Compound; Symmetry; Case; Theory; Remark; Result
the product complex of the gas-phase ligand exchange ZrCl4 + AlI3 → ZrCl3I + AlClI2; -; singlet; ωB97X-D3(BJ); -; "entropy at 298 K and 1 bar relative to the separated reactants -170.7 J/(mol K); Zr-I distance (additional bond between the two reactants) 3.01 Å; Zr-I Mayer bond order (additional bond between the two reactants) 0.55; Cl-Al distance (additional bond between the two reactants) 2.18 Å; Cl-Al Mayer bond order (additional bond between the two reactants) 0.85; total Hirshfeld charge on the first reactant's atoms -0.10 e"
amorphous Ga2O3; -; "O atom (bonded to 3 Ga; 3.81 Å from the defect) at an O vacancy holding one H (charge -1; as H on metal; the missing O was bonded to 3 Ga; nearest metals Ga at 1.5 Å, Ga at 1.7 Å, Ga at 2.2 Å, Ga at 2.9 Å and Ga at 3.4 Å)"; r²SCAN; "such values missed their lab check; a learned potential made the glass; metals trap two of the electrons, and in HSE06 such forms are almost never as stable as charge +1; includes a lasting rearrangement of the glass"; "quadrupole coupling C_Q of ¹⁷O 3.94 MHz; field-gradient asymmetry η 0.49"
zinc blende boron arsenide; -; F replacing As (F_As), charge state -1, 1 unpaired electron, off-center F; PBEsol; -; "on-site force constant of F (softest direction) 2.6 eV/Å²; on-site force constant of F (intermediate direction) 2.9 eV/Å²; on-site force constant of F (stiffest direction) 26.0 eV/Å²"
Si–N bond rupture upon HF attack on the silicon nitride model compound Si(NH2)2F-NHSiH3 in aqueous media; -; 1 further explicit water, etchant at 1 mol/L, associative path; r2SCAN-D4/SMD//B3LYP-D4; this method missed its lab check; "Gibbs energy of the reactant complex relative to the separated reactants (25 °C) 9.8 kJ/mol; Gibbs energy of the first transition state relative to the separated reactants (Si-F forms, 25 °C) 25.1 kJ/mol; Gibbs energy of the first intermediate relative to the separated reactants (adduct, 25 °C) -61.0 kJ/mol; Gibbs energy of the second transition state relative to the separated reactants (2 H transfers, 25 °C) 9.3 kJ/mol; Gibbs energy of the second intermediate relative to the separated reactants (adduct, 25 °C) -23.3 kJ/mol; Gibbs energy of the third transition state relative to the separated reactants (Si-N breaks, 25 °C) -20.8 kJ/mol"
aqueous complex formation ([Sr(H2O)9]^2+ + NH2OH = [Sr(NH2OH)(H2O)7]^2+ + 2 H2O); -; ligand, in any protonation state: hydroxylamine; LC-ωPBE-D3(BJ)/SMD//B3LYP-D4 with no outer waters; "the same calculation in ωB97M-V/SMD missed its lab check; the method's mean absolute error on like measurements is 8.8 log units"; log10 of the binding constant at 25 °C 0.8
the second transition state in the aqueous oxidation of the Ge-Ge bond of Ge(GeH3)2F-GeH3 (a cluster model of germanium) by HO2⁻; -; "3 further explicit waters, etchant at 1 mol/L, multistep oxidation; at this point: Ge-O forms, Ge-Ge breaks and O-O breaks"; B3LYP-D4/C-PCM; -; "Ge-Ge distance (bond to the leaving group) 2.622 Å; magnitude of the imaginary frequency 481 cm-1"
anatase TiO2; I41/amd; Al on Ti's site next to N on O's site, in its lowest form at each charge; HSE06; "an unsure charge correction; the supercell may bias an open shell's anisotropy; a charge isn't stable at this strain; not checked against measurements"; transition level above the valence band top at +2% biaxial strain in the (001) plane (+4/+1) 2.409 eV
diamond (carbon); -; substitutional Cl dopant (Cl_C), charge-state-specific ground-state geometry; HSE06; the spin is unsure; "transition level above valence band (0/-1) 3.98 eV; pressure coefficient of the transition level's height above the valence band (0/-1) 3 meV/GPa; pressure coefficient of the transition level's depth below the conduction band (0/-1) 3 meV/GPa"
zinc blende Al0.75Sc0.25N doped with 2.08% Y on the cation sites; -; zero stress, one Al35Sc12YN48 special quasirandom structure (SQS); r2SCAN+rVV10; -; volume per cation site 22.91 Å³
amorphous InGaZnO4 of low density (5.53 g/cm³); -; O atom (bonded to 2 In and 2 Zn at 1.91 to 2.49 Å), defect-free, quenched sample 7; HSE06 on r2SCAN geometries; "such values missed their lab check; a learned potential made the glass"; quadrupole coupling C_Q of ¹⁷O 3.10 MHz
C adsorbed on free-standing single-layer 2H-WS2; -; -; rev-vdW-DF2; "the same atoms are lower as another defect; not checked against measurements"; binding energy of the free neutral atom to the sheet (positive if bound) 1.85 eV
a-ZrO2; -; reaction Zr-O + NH3 → Zr-NH2 + H-O of one molecule with one Zr-O bond, one bond selected for low ETS, r = 2.02 Å, CN(attacked Zr) = 6 O, CN(leaving O) = 3 Zr, θ(Zr–O–Zr) = 130° and 132° relative to the bond; r2SCAN+rVV10; "barely checked against measurements; a learned potential made the glass; other bonds change too; probably about 0.2 eV too low, to judge by coupled cluster on molecules; the search is unsure in glasses with a metal; includes the molecule's move from another atom, where it may react more easily; the attacked bond doesn't fully break"; activation barrier (from the molecule's lowest state beside the bond) 0.76 eV
F⁻-mediated splitting of Hf(OH)3-OHf(OH)3 (HfO2 model cluster) at its Hf–O bond under aqueous conditions; -; no further explicit waters, etchant at 1 mol/L, a path on which the metal first binds the new group; LC-ωPBE-D3(BJ)/SMD//B3LYP-D4; "this method missed its lab check; includes the metal's uptake of water; the metal may hold too few waters; with so few waters the separated reactants lie too high, so the etchant seems too reactive; forms with a further bridge, which can be much lower, were left out"; "Gibbs energy of the reactant complex relative to the separated reactants (25 °C) -37.8 kJ/mol; Gibbs energy of the first transition state relative to the separated reactants (Hf-F forms, 25 °C) -21.7 kJ/mol; Gibbs energy of the first intermediate relative to the separated reactants (with the bond whole and a new group other than water on the metal, 25 °C) -100.6 kJ/mol; Gibbs energy of the second transition state relative to the separated reactants (H transfer, 25 °C) 9.1 kJ/mol; Gibbs energy of the second intermediate relative to the separated reactants (with the bond whole and a new group other than water on the metal, 25 °C) -47.6 kJ/mol; Gibbs energy of the third transition state relative to the separated reactants (Hf-O breaks, 25 °C) 7.4 kJ/mol"
metathesis reaction Ti(CH3)Cl3 + BH3 → TiHCl3 + BH2CH3 in the gas phase; -; -; transition-state theory with Eckart tunneling on ωB97M-V//ωB97X-D3(BJ); "not checked against measurements; part of the path wasn't followed, so the barrier may be higher; overstated, as the saddle lies below the reactants; the pair may be trapped as a complex"; "log10 of the reaction probability per collision (100 °C, high-pressure limit) -4.6; log10 of the reaction probability per collision (200 °C, high-pressure limit) -4.3; log10 of the reaction probability per collision (300 °C, high-pressure limit) -4.2; log10 of the reaction probability per collision (400 °C, high-pressure limit) -4.0"
clean Cu(100); -; ordered monolayer of the thiol C11H24S (R-SH → RS* + ½ H2, R = undecyl), packing density 5.26 molecules/nm², 2 per supercell; BEEF-vdW on rev-vdW-DF2 geometries; "this kind of calculation missed its lab check; without the metal adatoms that real thiolates bind; such changes were mostly too negative"; change in work function on coating -1.40 eV
Lu-In compound Lu5In3; P6_3/mcm; at the r2SCAN equilibrium geometry; r2SCAN with spin–orbit coupling; a lower, magnetic state may exist; "product ρλ of resistivity and mean free path (constant mean free path, along a) 29.5 ×10⁻¹⁶ Ω m²; product ρλ of resistivity and mean free path (constant mean free path, along c) 22.6 ×10⁻¹⁶ Ω m²; product ρλ of resistivity and mean free path (constant mean free path, from the conductivity's mean over directions) 26.8 ×10⁻¹⁶ Ω m²"